First-principles data

According to harmonic transition-state theory on optB88-vdW//rev-vdW-DF2, the reaction Si2H6* → 2 SiH3* on Si-terminated PtSi(011) (axes b < a < c) precovered with 3.8 CH3 per nm² (slab area 1.58 × 10⁻¹⁴ cm² per cell) (remark: the same calculation in rev-vdW-DF2 missed its lab check on clean surfaces' barriers) has a log₁₀ of the forward rate constant k$_{f}$ (s⁻¹) at 200 °C of 4.1, a log₁₀ of the forward rate constant k$_{f}$ (s⁻¹) at 300 °C of 5.4, a log₁₀ of the forward rate constant k$_{f}$ (s⁻¹) at 400 °C of 6.3, a log10(k$_{rev}$/s⁻¹) at 300 °C, per site at unit coverages of -5.6 and a log₁₀ of the reaction probability per gas-surface collision at 300 °C, without blocking by the layer of -5.1.
At the harmonic transition-state theory on RPBE//rev-vdW-DF2 level, I loss from Al(CH$_{3}$)$_{3}$I* to give Al(CH$_{3}$)$_{3}$* and I* on the Al-terminated (110) facet of Al$_{3}$Ta already carrying 8.6 C adatoms per nm² (slab area 1.4 × 10⁻¹⁴ cm² per cell) (remark: the surface itself rearranges; the layer rearranges into a lower form than its reference; an adsorbate has partly split; the layer has a lower arrangement that the search missed; counts from the reactant's rearranged layer; may include a further rebuilding of the surface; the saddle is mainly another motion than the bond's breaking) shows a log₁₀ of the forward rate constant k$_{f}$ (s⁻¹) at 200 °C of 11.1, a log₁₀ of the forward rate constant k$_{f}$ (s⁻¹) at 300 °C of 11.4 and a log₁₀ of the forward rate constant k$_{f}$ (s⁻¹) at 400 °C of 11.6.
According to harmonic transition-state theory on rev-vdW-DF2, Al(C$_{2}$H$_{5}$)Cl$_{2}$* → Al(C$_{2}$H$_{5}$)Cl* + Cl* on the Al-terminated NiAl(100) surface (remark: this method missed its lab check on barriers) has a log₁₀ of the forward rate constant k$_{f}$ (s⁻¹) at 200 °C of 10.6, a log₁₀ of the forward rate constant k$_{f}$ (s⁻¹) at 300 °C of 11.0, a log₁₀ of the forward rate constant k$_{f}$ (s⁻¹) at 400 °C of 11.3, a log10(k$_{rev}$/s⁻¹) at 300 °C, per site at unit coverages of 10.7 and a reactive sticking coefficient at 300 °C (log10) of 0.0.
At the harmonic transition-state theory on RPBE//rev-vdW-DF2 level, the surface reaction Si$_{2}$H$_{6}$* → SiH$_{3}$SiH$_{2}$* + H* over IrSi(011), Si-terminated, axes b < a < c, with a preadsorbed Si density of 7.6 per nm² (slab area 1.57 × 10⁻¹⁴ cm² per cell) (remark: the reactant is unbound in this method, so this means little) shows a log₁₀ of the forward rate constant k$_{f}$ (s⁻¹) at 200 °C of 9.3, a log₁₀ of the forward rate constant k$_{f}$ (s⁻¹) at 300 °C of 9.7 and a log₁₀ of the forward rate constant k$_{f}$ (s⁻¹) at 400 °C of 10.0.
According to harmonic transition-state theory on optB88-vdW//rev-vdW-DF2, cyclo[CCCHCHCHCH]* → cyclo[CCCCHCHCH]* + H* on Rh(100) (remark: the same calculation in rev-vdW-DF2 missed its lab check on barriers) has a log₁₀ of the forward rate constant k$_{f}$ (s⁻¹) at 200 °C of -2.2, a log₁₀ of the forward rate constant k$_{f}$ (s⁻¹) at 300 °C of 0.5, a log₁₀ of the forward rate constant k$_{f}$ (s⁻¹) at 400 °C of 2.5 and a log10(k$_{rev}$/s⁻¹) at 300 °C, per site at unit coverages of 9.4.
According to harmonic transition-state theory on RPBE//rev-vdW-DF2, the elementary step Al(CH$_{3}$CH(CH$_{2}$)CH$_{3}$)3(ads) → Al(CH$_{3}$CH(CH$_{2}$)CH$_{3}$)2(ads) + CH$_{3}$CH(CH$_{2}$)CH$_{3}$(ads) on Cl-precovered RuAl(100) (Al termination, 3.7 Cl nm⁻²) (slab area 1.61 × 10⁻¹⁴ cm² per cell) (remark: may be too fast, as any rise to the separated fragments isn't counted; the reactant is unbound in this method, so this means little) has a log₁₀ of the forward rate constant k$_{f}$ (s⁻¹) at 200 °C of 7.8, a log₁₀ of the forward rate constant k$_{f}$ (s⁻¹) at 300 °C of 8.8 and a log₁₀ of the forward rate constant k$_{f}$ (s⁻¹) at 400 °C of 9.5.
According to harmonic transition-state theory on rev-vdW-DF2, the reaction Ni(acac)* → Ni* + acac* on Ni/Si-terminated NiSi(010) (axes b < a < c) (acac: acetylacetonate) (remark: this method missed its lab check on barriers; the surface itself rearranges; no saddle was found on the path) has a log₁₀ of the forward rate constant k$_{f}$ (s⁻¹) at 200 °C of 6.9, a log₁₀ of the forward rate constant k$_{f}$ (s⁻¹) at 300 °C of 8.2, a log₁₀ of the forward rate constant k$_{f}$ (s⁻¹) at 400 °C of 9.2 and a log10(k$_{rev}$/s⁻¹) at 300 °C, per site at unit coverages of -3.4.
At the harmonic transition-state theory on r2SCAN+rVV10//rev-vdW-DF2 level, the surface reaction H$_{2}$* + Cl* → HCl* + H* on the Al-terminated Ni$_{2}$Al$_{3}$(10$\bar{1}$1) surface (remark: the same calculation in rev-vdW-DF2 missed its lab check on barriers) shows a base-10 logarithm of the per-site forward rate constant in s⁻¹ at 200 °C and unit coverages of -5.1, a base-10 logarithm of the per-site forward rate constant in s⁻¹ at 300 °C and unit coverages of -2.6, a base-10 logarithm of the per-site forward rate constant in s⁻¹ at 400 °C and unit coverages of -0.8 and a log10(k$_{rev}$/s⁻¹) at 300 °C, per site at unit coverages of 11.9.
At the harmonic transition-state theory on rev-vdW-DF2 level, the reaction Al(N(CH3)2)3* → Al(N(CH3)2)2* + N(CH3)2* on Al/Sc-terminated Al3Sc(111) precovered with 10.3 Sc per nm² (2.03 nm² cell) (remark: this method missed its lab check on clean surfaces' barriers; the surface itself rearranges; may be too fast, as any rise to the separated fragments isn't counted) shows a log₁₀ of the forward rate constant k$_{f}$ (s⁻¹) at 200 °C of 10.6, a log₁₀ of the forward rate constant k$_{f}$ (s⁻¹) at 300 °C of 11.0, a log₁₀ of the forward rate constant k$_{f}$ (s⁻¹) at 400 °C of 11.2 and a reactive sticking coefficient at 300 °C (log10) of 0.0.
According to harmonic transition-state theory on r2SCAN+rVV10//rev-vdW-DF2, the SiH$_{2}$I$_{2}$* → SiH$_{2}$I* + I* step on Si-terminated TaSi$_{2}$(10$\bar{1}$2) at a N(CH$_{3}$)$_{2}$ precoverage of 3.9 nm⁻² (slab area 1.53 × 10⁻¹⁴ cm² per cell) (remark: the same calculation in rev-vdW-DF2 missed its lab check on clean surfaces' barriers; an adsorbed state may be short-lived; it may split as it lands; the layer rearranges into a higher form than its reference, and a lower one may exist; only an estimate, as no saddle converged) has a log₁₀ of the forward rate constant k$_{f}$ (s⁻¹) at 200 °C of 3.9, a log₁₀ of the forward rate constant k$_{f}$ (s⁻¹) at 300 °C of 5.3 and a log₁₀ of the forward rate constant k$_{f}$ (s⁻¹) at 400 °C of 6.3.
According to harmonic transition-state theory on r2SCAN+rVV10//rev-vdW-DF2, the reaction between adsorbed cyclopentadienyl and an adsorbed oxygen atom on iridium (100) giving cyclo[CCHCHCHCH] and OH (both adsorbed) (remark: the same calculation in rev-vdW-DF2 missed its lab check on barriers) has a base-10 logarithm of the per-site forward rate constant in s⁻¹ at 200 °C and unit coverages of 1.6, a base-10 logarithm of the per-site forward rate constant in s⁻¹ at 300 °C and unit coverages of 3.5, a base-10 logarithm of the per-site forward rate constant in s⁻¹ at 400 °C and unit coverages of 4.8 and a log10(k$_{rev}$/s⁻¹) at 300 °C, per site at unit coverages of 7.8.
At the harmonic transition-state theory on RPBE//rev-vdW-DF2 level, SiHI$_{2}$* → SiI$_{2}$* + H* on the Si-terminated Mo$_{5}$Si$_{3}$(110) surface shows a log₁₀ of the forward rate constant k$_{f}$ (s⁻¹) at 200 °C of 6.3, a log₁₀ of the forward rate constant k$_{f}$ (s⁻¹) at 300 °C of 7.6, a log₁₀ of the forward rate constant k$_{f}$ (s⁻¹) at 400 °C of 8.4 and a log10(k$_{rev}$/s⁻¹) at 300 °C, per site at unit coverages of 5.9.